DFT results

[PET-OMat-S (machine-learned potential)] HfZrTi2Ge2 [Fmm2]: energy of mixing ΔE_mix (reference states: HfTiGe and ZrTiGe, both in space group I4/mmm) = 0.409 meV/atom